First-principles data

1. C4 Si2 Ta1 Ti5 in P-3m1, substitutional W on the Ti site (W_Ti) (site 1 of 3), substituted fraction x = 1/20: r²SCAN mean density of states in a window of roughly ±0.4 eV centred on EF 0.316 states/eV per atom
2. Fe4Ir2GaGe in P-4m2, Zn substituting for Ga, 1 in 4: PBEsol mean density of states in a window of roughly ±0.4 eV centred on EF 0.638 states/eV per atom, spin polarization near the Fermi level -18.13 %, M_tot per cell 38.94 Bohr magnetons, maximum site-projected spin moment 2.806 Bohr magnetons
3. YMn2Ge2 in I4/mmm, neutral Y interstitial, 25-atom cell: HSE06 mean density of states in a window of roughly ±0.4 eV centred on EF 0.334 states/eV per atom, spin polarization near the Fermi level -42.34 %, M_tot per cell 37.27 Bohr magnetons, maximum site-projected spin moment 3.994 Bohr magnetons
4. Hf₂V₃Rh intermetallic in R-3m: HSE03 mean density of states in a window of roughly ±0.4 eV centred on EF 0.578 states/eV per atom
5. Mg₂Y₃ intermetallic in P4/mmm, neutral Y-on-Mg antisite (Y_Mg) (site 1 of 2), supercell of 40 atoms: MS0 mean density of states in a window of roughly ±0.4 eV centred on EF 1.165 states/eV per atom
6. La₆BiO₁₂ (lanthanum bismuth oxide) in R-3, substitutional F on the O site (F_O) (next to 1 Bi), substituted fraction x = 1/24: PBEsol mean density of states in a window of roughly ±0.4 eV centred on EF 0.706 states/eV per atom
7. ScTiAg₄ intermetallic in P4/mmm, substitutional Pd on the Ag site (Pd_Ag) (next to 5 Ag, 4 Sc and 1 Ti), substituted fraction x = 1/16: r²SCAN mean density of states in a window of roughly ±0.4 eV centred on EF 0.429 states/eV per atom, spin polarization near the Fermi level 10.80 %, M_tot per cell 3.496 Bohr magnetons, maximum site-projected spin moment 0.822 Bohr magnetons
8. ordered WGe₀.₈Si₁.₂ in I4mm: r²SCAN mean density of states in a window of roughly ±0.4 eV centred on EF 0.148 states/eV per atom, GH 185.8 GPa, isotropic Young's modulus in the Voigt–Reuss–Hill (VRH) scheme 432.7 GPa, single-crystal elastic constant C11 409.8 GPa, single-crystal elastic constant C12 118.2 GPa, single-crystal elastic constant C13 95.00 GPa
9. WPO4F in C2/c, neutral F vacancy, 28-atom cell: r2SCAN+rVV10 mean density of states in a window of roughly ±0.4 eV centred on EF 0.470 states/eV per atom
10. Pt7Cu2 in P-31m: HISS mean density of states in a window of roughly ±0.4 eV centred on EF 0.585 states/eV per atom
11. Ba₃Ru₂O₇ (barium ruthenium oxide) in I4/mmm: r2SCAN+D3(BJ) mean density of states in a window of roughly ±0.4 eV centred on EF 0.275 states/eV per atom, spin polarization near the Fermi level -71.24 %, maximum site-projected spin moment 1.317 Bohr magnetons
12. Y2ScAs2 in P4/mbm, P substituting for As, 1 in 12: HSE06 mean density of states in a window of roughly ±0.4 eV centred on EF 0.580 states/eV per atom
13. B2 PdAl, substitutional Cd on the Al site (Cd_Al), substituted fraction x = 1/16: optB88-vdW mean density of states in a window of roughly ±0.4 eV centred on EF 0.325 states/eV per atom
14. TaPd₆Bi intermetallic in P4/mmm, neutral Ta monovacancy (V_Ta), supercell of 32 atoms: vdW-DF3-opt1 mean density of states in a window of roughly ±0.4 eV centred on EF 0.451 states/eV per atom
15. Hf₂TiTaN (hafnium titanium tantalum nitride) in P4/mmm, neutral Ta monovacancy (V_Ta), supercell of 40 atoms: PBEsol mean density of states in a window of roughly ±0.4 eV centred on EF 0.768 states/eV per atom
16. CaPt₃B (calcium platinum boride) in Pm: PBEsol mean density of states in a window of roughly ±0.4 eV centred on EF 0.343 states/eV per atom
17. Ta₃WMo₈ intermetallic in P1, neutral Ta monovacancy (V_Ta) (site 2 of 3), supercell of 24 atoms: r2SCAN+SOC mean density of states in a window of roughly ±0.4 eV centred on EF 0.624 states/eV per atom
18. TiCr2Te2S4 in Cm: r2SCAN+rVV10 mean density of states in a window of roughly ±0.4 eV centred on EF 0.384 states/eV per atom, spin polarization near the Fermi level 48.04 %, maximum site-projected spin moment 2.946 Bohr magnetons
19. Ba2RuIrGa6 in Fm-3m, Ni substituting for Ru, 1 in 4: HSE06 mean density of states in a window of roughly ±0.4 eV centred on EF 0.257 states/eV per atom
20. hcp Cu in P6₃/mmc: M11-L mean density of states in a window of roughly ±0.4 eV centred on EF 0.293 states/eV per atom
21. PdCuZn₂ intermetallic in P4/mmm, substitutional Pt on the Pd site (Pt_Pd), substituted fraction x = 1/8: BEEF-vdW mean density of states in a window of roughly ±0.4 eV centred on EF 0.331 states/eV per atom
22. CaHf3Pd12 in P4/mmm, neutral Hf vacancy (site 2 of 2), 32-atom cell: TASK mean density of states in a window of roughly ±0.4 eV centred on EF 0.476 states/eV per atom
23. AlB2-type CrB₂, substitutional Sn on the Cr site (Sn_Cr), substituted fraction x = 1/8: LDA mean density of states in a window of roughly ±0.4 eV centred on EF 0.674 states/eV per atom, spin polarization near the Fermi level 28.82 %, M_tot per cell 6.137 Bohr magnetons, maximum site-projected spin moment 0.946 Bohr magnetons
24. TiW₂Re₄ intermetallic in I4mm: PBEsol mean density of states in a window of roughly ±0.4 eV centred on EF 0.760 states/eV per atom
25. Zr₂V₃Ir intermetallic in R-3m, substitutional Pt on the Ir site (Pt_Ir), 25% Pt doping: MGGAC (remark: doubtful: the average over energy may be far from the value at the Fermi level itself, and can even change the other way) mean density of states in a window of roughly ±0.4 eV centred on EF 0.747 states/eV per atom
26. Ti₅N₂ (titanium nitride) in P-1, neutral Ti monovacancy (V_Ti) (site 2 of 3), supercell of 28 atoms: r²SCAN mean density of states in a window of roughly ±0.4 eV centred on EF 0.699 states/eV per atom
27. Zr₂V₃W intermetallic in R-3m, neutral Zr-on-vanadium antisite (Zr_V), supercell of 24 atoms: HISS mean density of states in a window of roughly ±0.4 eV centred on EF 1.082 states/eV per atom
28. Hf1 S7 Sn3 Te1 in P3m1: LDA mean density of states in a window of roughly ±0.4 eV centred on EF 0.157 states/eV per atom
29. Ir₃Sn₇ intermetallic in Im-3m, substitutional Pt on the Ir site (Pt_Ir), substituted fraction x = 1/12: r2SCAN+rVV10 mean density of states in a window of roughly ±0.4 eV centred on EF 0.292 states/eV per atom
30. Mo3 Nb1 Se6 Te2 in P3m1, neutral Mo monovacancy (V_Mo) (site 2 of 3), supercell of 36 atoms: vdW-DF-cx mean density of states in a window of roughly ±0.4 eV centred on EF 0.446 states/eV per atom
31. YSi₃ (yttrium silicide) in I4/mmm, substitutional Ti on the Y site (Ti_Y) (site 2 of 2), 12.5% Ti doping: PBEsol mean density of states in a window of roughly ±0.4 eV centred on EF 0.415 states/eV per atom
32. Ti₃Nb₃Ge₄ (titanium niobium germanide) in C2: HISS mean density of states in a window of roughly ±0.4 eV centred on EF 0.275 states/eV per atom